Calculations on CuMgGa4S8 [P1] with GGA-PBEsol yield an energy of formation of -0.70 eV/atom.

With r²SCAN, we obtain for orthorhombic RbTe [No. 55] an energy of formation of -1.02 eV/atom.

With r²SCAN+rVV10, we obtain for Nb3N3Br2F [Pmmn] an energy of formation of -1.44 eV/atom.

With r²SCAN, we obtain for cubic K2PbPdF6 [No. 225] an energy of formation of -2.34 eV/atom.

Calculations on L21 HoAg2In with r²SCAN yield an energy of formation of -0.41 eV/atom.

Calculations on triclinic Sr2LaOsO6 [No. 2] with r²SCAN yield an energy of formation of -2.65 eV/atom.

With r²SCAN+rVV10, we obtain for hexagonal NaLaSb2 [No. 194] an energy of formation of -0.85 eV/atom.

With r²SCAN, we obtain for orthorhombic CoPdO4 [No. 43] an energy of formation of -0.74 eV/atom.